Computed values

elementary step CH₃CH₂OH* → CH₃CHOH* + H* over Ru(0001) in the presence of 1.3 adsorbed PhEt molecules per nm², 1.59 nm² cell, PhEt: ethylbenzene by optB88-vdW//rev-vdW-DF2 (remark: the same calculation in rev-vdW-DF2 missed its lab check on clean surfaces' barriers) -> intrinsic activation energy of the surface step, from the adsorbed reactant 0.92 eV, ETS − E(separately adsorbed products) 0.95 eV
loss of one H atom from adsorbed CH₄ to the Al/Co-terminated CoAl(110) surface, leaving CH₃* and H* by RPBE//rev-vdW-DF2 -> intrinsic activation energy of the surface step, from the adsorbed reactant 0.93 eV, ETS − E(gas-phase reactant) 0.98 eV
ring-opening step cyclo[CCCH₂CHCHCHCHCH]* -> CH₂CHCHCHCHCHCC* on the Cu(111) surface by rev-vdW-DF2 (remark: this method missed its lab check) -> intrinsic activation energy of the surface step, from the adsorbed reactant 0.82 eV
the reaction AlH(N(CH3)2)* → AlH* + N(CH3)2* on W(110) by optB88-vdW//rev-vdW-DF2 (remark: the same calculation in rev-vdW-DF2 missed its lab check) -> intrinsic activation energy of the surface step, from the adsorbed reactant 0.68 eV
fragmentation of adsorbed SiI₂N(CH₃)₂ into N(CH₃)₂ and SiI₂ adspecies on Si-terminated Mo₃Si(110) by rev-vdW-DF2 (remark: this method missed its lab check) -> intrinsic activation energy of the surface step, from the adsorbed reactant 0.75 eV
the reaction MoCl4* → MoCl3* + Cl* on Mo(110) precovered with 5.3 Cl per nm², 1.12 nm² cell by RPBE//rev-vdW-DF2 (remark: the layer rearranges into a higher form than its reference, and a lower one may exist; it may split as it lands; further bonds break past the saddle) -> intrinsic activation energy of the surface step, from the adsorbed reactant 0.65 eV
reaction Hacac* → acac* + H* on Al/Rh-terminated RhAl(110), Hacac: acetylacetone (enol), acac: acetylacetonate by r2SCAN+rVV10//rev-vdW-DF2 (remark: the same calculation in rev-vdW-DF2 missed its lab check) -> intrinsic activation energy of the surface step, from the adsorbed reactant 0.40 eV, ETS − E(gas-phase reactant) -1.02 eV
reaction Ti(cyclo[CCHCHCHCH])(Cp)* → Ti(Cp)* + cyclo[CCHCHCHCH]* on Al-terminated Al3Ti(110) by RPBE//rev-vdW-DF2 -> intrinsic activation energy of the surface step, from the adsorbed reactant 0.47 eV
reaction Ir(EtCp)(cod)* → Ir(cyclo[CCH2CH2CHCHCH2CH2CH])(EtCp)* + H* on Ir(111), cod: 1,5-cyclooctadiene by r2SCAN+rVV10//rev-vdW-DF2 (remark: the same calculation in rev-vdW-DF2 missed its lab check) -> intrinsic activation energy of the surface step, from the adsorbed reactant 0.40 eV, ETS − E(gas-phase reactant) -1.25 eV
reaction Cu(iPr-amd)* → Cu(CH3CH(CH2)NC(CH3)NCH(CH3)CH3)* + H* on Al-terminated θ-CuAl2(001), iPr-amd: N,N'-diisopropylacetamidinate by RPBE//rev-vdW-DF2 -> intrinsic activation energy of the surface step, from the adsorbed reactant 1.59 eV, ETS − E(gas-phase reactant) -1.28 eV
the reaction Hf(NH3)I3* → Hf(NH2)(HI)I2* on Hf/N-terminated HfN(100) by rev-vdW-DF2 (remark: this method missed its lab check; the program warned about an electronic state) -> intrinsic activation energy of the surface step, from the adsorbed reactant 1.60 eV
the reaction SiClI2* → SiClI* + I* on Si-terminated NbSi2(10-12) by optB88-vdW//rev-vdW-DF2 (remark: the same calculation in rev-vdW-DF2 missed its lab check) -> intrinsic activation energy of the surface step, from the adsorbed reactant 0.08 eV
*CH₃NH → *CH₃ + *NH on β-Mo₂N(001) (Mo/N-terminated) by RPBE//rev-vdW-DF2 -> intrinsic activation energy of the surface step, from the adsorbed reactant 1.64 eV
splitting of CH₃N(C)CH₂CH₂NCH* into CH₃N(C)CH₂CH₂N* + CH* on the mixed aluminum/nickel-terminated NiAl(110) surface by optB88-vdW//rev-vdW-DF2 (remark: the same calculation in rev-vdW-DF2 missed its lab check) -> intrinsic activation energy of the surface step, from the adsorbed reactant 0.97 eV
CO* → C* + O* on Co(0001) by RPBE//rev-vdW-DF2 -> intrinsic activation energy of the surface step, from the adsorbed reactant 2.62 eV, ETS − E(gas-phase reactant) 1.40 eV
the reaction CH3CHCH2* → CH2CHCH2* + H* on Si-terminated MnP-type RhSi(011) (axes b < a < c) by optB88-vdW//rev-vdW-DF2 (remark: the same calculation in rev-vdW-DF2 missed its lab check) -> intrinsic activation energy of the surface step, from the adsorbed reactant 0.70 eV, ETS − E(gas-phase reactant) -0.33 eV